Calculated properties

orthorhombic SnGeSi2O8 (space group Cmmm), indium-for-germanium substitution, 1 of 4 replaced by PBEsol -> theoretical widest band gap in the vicinity of the Fermi level 2.372 eV, theoretical energy gap between occupied and unoccupied states 0.000 eV